Relaxed structures from a DFT study of interstitial Na at the threading mixed (a+c) dislocation in AlN (P63mc)

They can include metastable forms and reference structures, such as a clean host or a free molecule. Learned potentials proposed many of the starting structures, and made any amorphous part.

The defect in the dipole's cell (Al336N336Na, charge -2, net moment 1 μB), relaxed in r2SCAN:
673
Lattice="18.421 -18.8895 1.8583 18.7425 18.8895 -2.6399 0 0 9.9566" pbc="T T T"
N 13.632 11.724 -1.667
N 22.917 11.653 -1.529
Al 27.488 7.227 -1.435
N 16.757 11.727 -1.403
N 19.868 11.689 -1.387
Al 25.946 9.85 -1.274
N 18.598 14.411 -1.165
N 21.622 14.372 -1.24
N 15.595 14.496 -1.171
Al 26.064 4.575 -1.092
Al 24.438 7.205 -1.099
Al 13.534 9.9 -1.137
Al 15.12 7.187 -0.991
Al 22.888 9.867 -0.994
Al 24.481 12.519 -1.005
Al 23.022 4.526 -0.877
Al 18.264 7.206 -0.881
Al 21.369 7.2 -0.918
Al 16.675 9.906 -0.905
Al 19.803 9.887 -0.869
N 20.437 17.102 -0.917
N 17.371 17.165 -0.855
Al 16.827 4.51 -0.807
Al 19.947 4.518 -0.79
Al 21.436 12.566 -0.789
Al 15.197 12.662 -0.827
Al 31.39 1.198 -0.67
Al 21.734 1.825 -0.653
Al 24.801 1.875 -0.745
Al 18.343 12.594 -0.732
Al 34.513 1.002 -0.568
Al 18.655 1.821 -0.608
Al 17.132 15.336 -0.459
Al 20.156 15.287 -0.511
N 31.838 4.651 -0.355
Al 18.953 18.02 -0.198
Al 9.441 0.457 -0.067
Al 33.383 3.694 -0.106
N 7.091 4.41 -0.012
Al 6.562 0.783 0.071
Al 3.511 0.872 0.094
Al 13.171 -3.681 0.226
N 28.976 4.625 0.285
N 8.822 7.08 0.292
Al 5.428 3.54 0.399
N 27.435 7.248 0.442
N 10.388 9.86 0.429
N 10.373 4.264 0.481
N 8.733 -4.668 0.639
Al 8.618 3.437 0.606
N 25.903 9.881 0.609
Al 11.767 -6.377 0.702
Al 30.508 -6.253 0.743
Al 30.538 3.831 0.719
Al 7.183 6.206 0.695
N 11.963 7.099 0.655
N 7.184 -7.277 0.795
N 26.043 4.558 0.79
N 24.413 7.211 0.788
N 13.564 9.863 0.78
Al 29.013 6.379 0.851
N 15.139 7.163 0.92
N 22.861 9.887 0.898
N 24.429 12.561 0.881
Al 10.257 -9.027 0.966
N 31.162 -4.432 1.041
Al 10.284 -3.873 1.004
N 27.908 1.934 1.032
N 13.668 4.406 0.959
N 23.024 4.516 1.014
Al 10.355 6.124 1.041
N 18.272 7.201 1.023
N 21.364 7.201 0.977
Al 27.476 8.995 1.027
N 16.685 9.909 1.003
N 19.794 9.899 1.03
N 32.735 -1.575 1.067
N 16.845 4.487 1.099
N 19.958 4.507 1.109
N 21.4 12.596 1.108
N 15.201 12.665 1.08
Al 8.754 -6.418 1.205
N 5.854 -4.579 1.185
N 31.399 1.369 1.227
N 21.748 1.81 1.246
N 24.818 1.843 1.153
Al 11.934 8.963 1.198
N 18.325 12.616 1.172
N 29.562 -0.599 1.259
N 34.511 1.045 1.335
N 12.487 1.616 1.322
N 15.584 1.765 1.298
N 18.671 1.803 1.293
Al 27.616 3.721 1.332
Al 25.986 6.337 1.28
N 23.529 -0.887 1.424
N 26.572 -0.793 1.374
Al 13.552 6.254 1.419
Al 24.419 8.978 1.366
Al 13.588 11.672 1.424
N 20.091 15.325 1.385
N 17.039 15.36 1.443
Al 32.626 -3.403 1.481
N 7.808 -1.97 1.509
N 17.401 -0.914 1.538
N 20.468 -0.901 1.478
Al 12.144 3.446 1.534
Al 22.929 6.305 1.525
Al 15.1 8.985 1.488
N 25.322 -3.589 1.644
N 28.334 -3.419 1.565
N 4.756 -1.835 1.634
N 11.312 -1.33 1.628
N 14.33 -0.991 1.621
Al 24.6 3.639 1.593
Al 16.719 6.302 1.6
Al 19.841 6.307 1.627
Al 18.238 9.002 1.605
Al 21.345 8.983 1.563
Al 22.933 11.645 1.56
N 22.32 -14.391 1.72
N 19.204 -14.342 1.74
Al 7.41 -3.752 1.743
N 19.191 -3.611 1.711
N 22.255 -3.613 1.656
Al 34.324 -0.772 1.744
Al 15.308 3.584 1.707
Al 21.535 3.613 1.717
Al 16.728 11.71 1.661
Al 19.859 11.675 1.692
N 18.904 18.056 1.697
N 20.904 -6.323 1.83
N 24.02 -6.333 1.838
N 16.145 -3.631 1.84
Al 31.309 -0.544 1.808
N 9.411 0.487 1.795
Al 26.425 1.011 1.798
Al 29.513 1.266 1.83
Al 18.439 3.612 1.756
N 33.368 3.786 1.768
Al 21.598 14.35 1.848
N 16.143 -14.281 1.889
N 20.919 -11.693 1.864
N 24.066 -11.744 1.919
N 19.41 -9 1.936
N 22.525 -9.031 1.902
N 17.819 -6.311 1.933
Al 20.252 0.909 1.93
Al 23.336 0.923 1.867
Al 15.42 14.449 1.913
Al 18.543 14.381 1.917
Al 18.859 -17.972 1.998
N 17.822 -11.653 1.964
N 25.671 -9.044 2.019
N 27.184 -6.299 1.981
Al 4.44 -3.644 2.014
Al 28.205 -1.655 2.008
N 6.569 0.82 1.96
Al 14.111 0.838 1.999
N 3.528 0.899 1.992
Al 17.173 0.901 1.966
N 16.329 -8.985 2.113
N 13.141 -3.756 2.091
Al 22.049 -1.798 2.111
Al 25.129 -1.762 2.066
Al 32.996 2.003 2.071
Al 20.728 -15.295 2.233
N 14.758 -11.617 2.23
N 14.766 -6.343 2.168
Al 18.979 -1.801 2.168
Al 11.17 0.527 2.176
Al 17.336 17.131 2.217
Al 20.407 17.077 2.16
Al 17.654 -15.255 2.316
Al 20.759 -4.51 2.324
Al 23.844 -4.502 2.303
Al 26.989 -4.413 2.322
Al 15.922 -1.823 2.262
Al 9.49 -1.483 2.338
Al 6.364 -1.014 2.298
N 5.45 3.571 2.306
Al 19.361 -12.584 2.45
Al 22.462 -12.617 2.421
N 13.26 -8.976 2.432
Al 22.478 -7.217 2.444
Al 17.708 -4.51 2.423
Al 12.888 -1.968 2.389
Al 3.277 -0.92 2.376
Al 20.965 -9.907 2.491
Al 24.087 -9.931 2.529
Al 19.382 -7.206 2.493
Al 25.619 -7.194 2.526
N 8.632 3.44 2.497
N 30.415 3.762 2.489
Al 16.302 -12.548 2.635
N 11.717 -11.601 2.64
Al 17.885 -9.888 2.603
N 30.438 -6.418 2.595
N 11.713 -6.343 2.579
Al 14.704 -4.556 2.638
N 7.208 6.215 2.604
Al 27.226 -9.963 2.725
Al 16.33 -7.21 2.672
Al 8.196 1.6 2.659
Al 5.119 1.746 2.676
Al 2.039 1.805 2.694
N 28.947 6.38 2.727
N 10.205 -8.997 2.845
N 10.151 -3.657 2.774
Al 31.953 4.639 2.799
Al 14.829 -9.868 2.863
Al 28.752 -7.189 2.85
N 27.424 8.984 2.909
Al 13.278 -12.51 3.002
Al 13.291 -7.217 2.998
Al 30.696 -4.498 2.958
N 10.409 6.12 2.964
N 8.696 -6.36 3.083
Al 11.706 -4.559 3.1
Al 7.092 4.376 3.052
N 11.967 8.952 3.119
Al 11.785 -9.868 3.25
N 27.508 3.661 3.195
N 25.928 6.315 3.167
N 32.407 -3.402 3.309
N 13.582 6.239 3.33
N 24.379 8.967 3.254
N 13.61 11.747 3.304
Al 10.267 -7.256 3.446
N 12.132 3.45 3.428
Al 29.06 4.629 3.402
N 22.886 6.287 3.418
Al 8.79 7.082 3.357
N 15.115 8.998 3.395
N 22.916 11.653 3.449
N 24.531 3.607 3.481
N 16.715 6.293 3.504
N 19.817 6.294 3.526
Al 27.486 7.234 3.549
N 18.238 9.004 3.507
N 21.326 8.981 3.457
Al 10.342 9.881 3.522
N 7.303 -3.663 3.607
N 34.275 -0.762 3.628
N 15.288 3.562 3.614
N 21.485 3.587 3.615
Al 10.412 4.3 3.566
N 16.747 11.732 3.573
N 19.864 11.688 3.591
N 31.327 -0.537 3.68
N 26.369 0.976 3.691
N 29.447 1.205 3.684
N 18.404 3.589 3.659
Al 11.943 7.128 3.716
Al 25.944 9.852 3.704
N 21.613 14.37 3.739
Al 8.853 -4.629 3.759
N 20.203 0.878 3.83
N 23.279 0.891 3.766
N 18.571 14.401 3.815
N 15.463 14.48 3.832
N 18.873 -17.943 3.899
Al 7.234 -7.266 3.893
N 4.366 -3.596 3.903
N 28.181 -1.686 3.9
N 14.083 0.802 3.893
N 17.135 0.868 3.865
Al 26.063 4.571 3.89
Al 24.437 7.204 3.879
Al 13.508 9.926 3.864
N 22 -1.83 4.009
N 25.083 -1.797 3.965
N 11.149 0.556 4.05
N 33.01 2.05 3.95
Al 13.645 4.456 4.021
Al 15.114 7.193 3.989
Al 22.887 9.867 3.985
Al 24.479 12.518 3.973
N 20.746 -15.27 4.135
N 18.931 -1.834 4.065
Al 32.657 -1.664 4.125
Al 27.875 1.999 4.144
Al 23.024 4.523 4.101
Al 18.263 7.207 4.098
Al 21.37 7.199 4.061
Al 16.67 9.906 4.071
Al 19.802 9.886 4.109
N 20.433 17.098 4.061
N 17.364 17.153 4.12
N 17.663 -15.224 4.21
N 20.715 -4.538 4.22
N 23.801 -4.536 4.201
N 26.909 -4.5 4.216
N 15.877 -1.862 4.156
N 9.432 -1.377 4.238
N 6.306 -0.959 4.2
Al 24.806 1.86 4.235
Al 16.826 4.512 4.171
Al 19.947 4.517 4.188
Al 15.17 12.622 4.16
Al 21.434 12.564 4.19
N 19.36 -12.566 4.346
N 22.472 -12.6 4.323
N 22.452 -7.234 4.347
Al 5.865 -4.603 4.286
N 17.658 -4.539 4.314
N 12.867 -2.024 4.265
N 3.222 -0.875 4.274
Al 21.737 1.823 4.326
Al 18.338 12.585 4.252
N 20.955 -9.904 4.39
N 24.089 -9.938 4.436
N 19.348 -7.218 4.388
N 25.597 -7.232 4.439
Al 26.591 -0.792 4.442
Al 29.552 -0.558 4.378
Al 34.479 0.999 4.388
Al 31.303 1.338 4.404
Al 12.492 1.687 4.393
Al 15.572 1.798 4.374
Al 18.656 1.822 4.371
N 16.291 -12.517 4.521
N 17.863 -9.879 4.494
N 14.637 -4.59 4.519
Al 23.532 -0.874 4.505
N 8.146 1.663 4.548
Al 17.108 15.331 4.503
Al 20.144 15.284 4.466
Al 17.375 -17.03 4.622
N 27.243 -9.988 4.644
N 16.284 -7.219 4.56
Al 7.754 -2.045 4.61
Al 17.393 -0.89 4.618
Al 20.461 -0.885 4.557
N 2 1.845 4.592
N 5.081 1.792 4.574
N 31.905 4.754 4.649
N 14.794 -9.856 4.746
N 28.732 -7.234 4.742
N 30.047 -4.46 4.699
Al 22.253 -3.598 4.734
Al 25.343 -3.57 4.725
Al 4.724 -1.867 4.713
Al 11.286 -1.208 4.726
Al 14.321 -0.947 4.698
Al 19.235 -14.373 4.823
Al 22.339 -14.416 4.794
Al 19.187 -3.594 4.792
Al 28.409 -3.461 4.765
Al 18.95 18.017 4.775
N 13.247 -12.477 4.876
Al 20.933 -11.703 4.943
N 13.232 -7.237 4.88
Al 20.901 -6.307 4.908
Al 24.006 -6.307 4.913
Al 16.149 -3.606 4.927
Al 9.441 0.457 4.911
Al 33.378 3.709 4.888
Al 16.191 -14.317 4.982
Al 24.061 -11.749 4.988
Al 19.424 -8.995 5.018
Al 22.523 -9.021 4.976
Al 17.829 -6.297 5.017
N 11.617 -4.636 4.965
Al 6.562 0.783 5.049
N 7.092 4.412 4.968
Al 17.856 -11.666 5.052
N 11.737 -9.873 5.129
Al 25.653 -9.03 5.084
Al 27.137 -6.247 5.053
Al 3.509 0.872 5.072
Al 16.36 -8.98 5.202
Al 13.171 -3.68 5.204
N 28.942 4.704 5.25
Al 14.813 -11.626 5.322
N 10.206 -7.28 5.323
Al 14.79 -6.323 5.262
N 8.824 7.088 5.275
Al 30.302 -6.233 5.412
Al 5.429 3.541 5.378
N 27.428 7.272 5.428
N 10.383 9.884 5.438
Al 13.306 -8.989 5.527
Al 30.513 3.81 5.528
N 10.374 4.266 5.461
N 8.732 -4.669 5.617
Al 8.619 3.439 5.586
N 11.963 7.106 5.633
N 25.897 9.891 5.588
Al 11.779 -11.629 5.739
Al 11.767 -6.377 5.679
Al 7.185 6.21 5.675
N 7.184 -7.277 5.772
N 26.036 4.571 5.769
Al 29.014 6.414 5.839
N 24.408 7.217 5.765
N 13.55 9.901 5.77
Al 10.256 -9.026 5.942
N 13.667 4.409 5.937
N 15.133 7.174 5.898
N 22.858 9.89 5.876
N 24.425 12.564 5.86
Al 10.282 -3.874 5.981
N 32.712 -1.597 6.045
N 27.928 1.972 6.028
N 23.018 4.522 5.991
Al 10.357 6.13 6.019
N 18.27 7.204 6.001
N 21.361 7.204 5.955
Al 27.472 9.012 6.008
N 16.683 9.914 5.977
N 19.792 9.901 6.008
N 24.807 1.863 6.128
N 16.843 4.491 6.077
N 19.955 4.509 6.087
N 21.396 12.597 6.086
N 15.194 12.675 6.068
Al 8.754 -6.418 6.183
N 5.851 -4.58 6.164
N 21.744 1.814 6.224
Al 11.935 8.976 6.175
N 18.318 12.617 6.155
N 26.516 -0.731 6.318
N 29.538 -0.535 6.26
N 34.557 1.039 6.29
N 31.535 1.214 6.327
N 12.487 1.618 6.3
N 15.583 1.767 6.276
N 18.669 1.805 6.271
Al 27.63 3.761 6.301
Al 25.983 6.348 6.256
Al 24.416 8.982 6.345
Al 13.491 11.774 6.349
N 23.513 -0.879 6.4
Al 13.552 6.259 6.398
N 20.089 15.326 6.36
N 17.035 15.37 6.391
N 17.342 -16.994 6.514
N 28.078 -3.263 6.54
Al 32.654 -3.326 6.516
N 7.807 -1.97 6.487
N 17.399 -0.912 6.516
N 20.462 -0.898 6.455
Al 12.144 3.448 6.512
Al 22.926 6.309 6.503
Al 15.09 9.005 6.458
Al 21.343 8.985 6.541
Al 22.931 11.647 6.539
N 22.233 -3.612 6.633
N 25.253 -3.577 6.618
N 4.755 -1.836 6.612
N 11.313 -1.328 6.606
N 14.33 -0.989 6.599
Al 24.596 3.652 6.568
Al 16.715 6.307 6.577
Al 19.838 6.309 6.606
Al 18.234 9.004 6.583
Al 16.717 11.706 6.646
N 22.321 -14.391 6.698
N 19.204 -14.343 6.719
Al 7.407 -3.752 6.721
N 19.184 -3.61 6.688
Al 34.325 -0.761 6.686
Al 15.307 3.586 6.685
Al 18.437 3.614 6.734
Al 21.533 3.616 6.695
Al 19.856 11.676 6.672
N 18.91 18.057 6.673
N 20.919 -11.694 6.843
N 20.902 -6.323 6.81
N 24.015 -6.332 6.822
N 16.143 -3.629 6.818
Al 31.283 -0.566 6.788
N 9.411 0.488 6.773
Al 23.334 0.93 6.842
Al 26.427 1.056 6.752
Al 29.657 1.487 6.836
N 33.379 3.755 6.761
Al 21.597 14.352 6.825
N 16.147 -14.276 6.869
N 17.824 -11.651 6.943
N 24.067 -11.742 6.898
N 19.411 -8.999 6.914
N 22.525 -9.032 6.88
N 17.82 -6.308 6.912
N 6.57 0.82 6.938
Al 17.172 0.902 6.944
Al 20.249 0.911 6.908
Al 15.466 14.427 6.912
Al 18.541 14.386 6.893
Al 18.85 -17.972 6.974
N 25.673 -9.037 6.996
N 27.173 -6.256 6.965
Na 29.965 -4.109 6.992
Al 4.435 -3.645 6.992
Al 25.113 -1.744 7.031
Al 28.116 -1.528 6.954
Al 14.11 0.84 6.976
N 3.531 0.898 6.97
Al 33.063 1.963 7.044
N 16.334 -8.976 7.091
N 14.767 -6.338 7.145
N 13.141 -3.753 7.068
Al 18.975 -1.8 7.146
Al 22.04 -1.796 7.086
Al 20.41 17.076 7.139
Al 20.728 -15.295 7.21
N 14.769 -11.588 7.206
Al 15.921 -1.822 7.24
Al 11.169 0.528 7.154
Al 17.35 17.132 7.196
Al 17.651 -15.258 7.292
N 30.435 -6.331 7.325
Al 20.747 -4.511 7.303
Al 23.808 -4.501 7.281
Al 26.891 -4.378 7.295
Al 9.49 -1.485 7.317
Al 6.363 -1.014 7.276
N 5.452 3.574 7.285
Al 19.36 -12.585 7.428
Al 22.464 -12.616 7.4
N 13.263 -8.965 7.411
Al 22.476 -7.22 7.424
Al 17.705 -4.508 7.402
Al 12.888 -1.966 7.366
Al 3.275 -0.921 7.353
N 30.373 3.673 7.358
Al 20.966 -9.908 7.47
Al 24.09 -9.927 7.506
Al 19.381 -7.207 7.472
Al 25.629 -7.187 7.505
N 8.634 3.442 7.476
Al 16.299 -12.543 7.609
N 11.718 -11.574 7.619
Al 17.885 -9.886 7.581
N 11.713 -6.337 7.557
Al 14.703 -4.552 7.616
Al 8.196 1.601 7.637
N 7.213 6.225 7.584
Al 27.227 -9.947 7.715
Al 16.331 -7.205 7.651
N 10.15 -3.653 7.75
Al 5.121 1.747 7.654
Al 2.045 1.804 7.671
Al 31.908 4.568 7.715
N 28.956 6.36 7.721
Al 14.834 -9.852 7.843
N 10.201 -8.985 7.822
Al 28.827 -7.103 7.792
N 10.412 6.125 7.941
N 27.426 8.983 7.89
Al 13.287 -12.46 8
Al 13.292 -7.209 7.976
Al 7.094 4.382 8.03
N 8.694 -6.355 8.061
Al 11.705 -4.554 8.078
N 25.926 6.318 8.142
N 11.979 8.954 8.094
Al 11.784 -9.848 8.227
N 27.514 3.677 8.176
N 24.379 8.968 8.233
N 13.582 6.24 8.309
Al 8.799 7.096 8.334
Al 10.266 -7.247 8.424
N 32.384 -3.383 8.359
N 12.131 3.451 8.406
Al 29.095 4.593 8.371
N 22.885 6.29 8.396
N 15.132 8.987 8.366
N 21.327 8.981 8.436
N 24.529 3.617 8.459
Al 10.41 4.303 8.542
N 16.719 6.29 8.481
N 19.817 6.294 8.505
N 18.241 9.003 8.485
Al 10.38 9.929 8.477
N 7.302 -3.661 8.586
N 34.306 -0.738 8.581
N 15.287 3.562 8.592
N 18.404 3.589 8.637
N 21.484 3.589 8.593
Al 8.853 -4.625 8.738
N 31.301 -0.624 8.674
N 23.277 0.898 8.744
N 26.364 1.01 8.658
N 29.543 1.309 8.734
Al 11.943 7.13 8.694
N 17.134 0.867 8.843
N 20.201 0.879 8.808
N 18.885 -17.947 8.875
Al 7.231 -7.259 8.872
N 4.364 -3.595 8.881
N 25.065 -1.777 8.943
N 28.085 -1.537 8.854
N 14.082 0.802 8.871
N 33.036 2.02 8.929
N 18.928 -1.835 9.044
N 21.992 -1.829 8.987
N 11.149 0.556 9.028
Al 13.644 4.456 8.999
N 20.749 -15.27 9.113
N 15.876 -1.863 9.135
Al 32.741 -1.578 9.143
Al 27.878 2.011 9.101
N 17.669 -15.225 9.188
N 20.713 -4.538 9.2
N 23.795 -4.532 9.184
N 26.899 -4.452 9.2
N 12.867 -2.024 9.244
N 9.432 -1.377 9.217
N 6.306 -0.959 9.178
N 19.361 -12.566 9.324
N 22.475 -12.597 9.302
N 22.46 -7.232 9.326
Al 5.864 -4.601 9.264
N 17.656 -4.54 9.293
N 3.223 -0.874 9.252
Al 29.526 -0.537 9.343
N 20.957 -9.903 9.369
N 24.097 -9.929 9.414
N 19.35 -7.219 9.367
N 25.634 -7.214 9.419
Al 30.796 -3.732 9.389
Al 26.535 -0.732 9.44
Al 12.491 1.688 9.371
Al 15.571 1.797 9.352
N 16.287 -12.523 9.497
N 17.861 -9.881 9.473
N 16.282 -7.223 9.539
N 14.636 -4.591 9.498
Al 20.456 -0.884 9.536
Al 23.516 -0.867 9.483
N 8.146 1.663 9.527
Al 17.394 -17.033 9.593
N 27.262 -9.954 9.63
Al 7.754 -2.044 9.588
Al 17.391 -0.89 9.597
N 2.003 1.845 9.57
N 5.081 1.792 9.552
N 14.79 -9.869 9.729
N 28.883 -7.095 9.747
Al 22.247 -3.596 9.715
Al 25.318 -3.552 9.706
Al 28.307 -3.285 9.658
Al 4.725 -1.866 9.691
Al 11.285 -1.208 9.704
Al 14.32 -0.947 9.677
Al 19.238 -14.373 9.801
Al 22.341 -14.414 9.772
Al 19.185 -3.595 9.771
N 13.237 -12.509 9.877
Al 20.933 -11.702 9.921
N 13.231 -7.24 9.859
Al 20.904 -6.308 9.886
Al 24.019 -6.305 9.889
N 11.616 -4.637 9.944
Al 16.148 -3.607 9.906
Al 16.191 -14.322 9.958
Al 17.853 -11.669 10.028
Al 24.064 -11.743 9.967
Al 19.423 -8.997 9.996
Al 22.526 -9.02 9.955
Al 17.828 -6.3 9.996
Al 27.184 -6.213 10.031
N 11.736 -9.878 10.108
Al 25.661 -9.016 10.066
Al 16.357 -8.987 10.182
Al 14.789 -6.325 10.242
Al 14.807 -11.645 10.304
N 10.207 -7.281 10.302
Al 13.305 -8.993 10.506
Al 11.78 -11.634 10.721
N 17.352 -16.992 11.495
